DFT results

According to ensemble Monte Carlo (on r²SCAN's valleys corrected by HSE06), PbGe3O8 (space group Cmmm) (bands: hse06, direction: fastest, kelvin: 300, field: 300, length: 50) has an average electron velocity over the first 50 nm at 300 kV/cm of 3.02 10⁷ cm/s and a μ_e along the field (Monte Carlo) of 430 cm² V⁻¹ s⁻¹.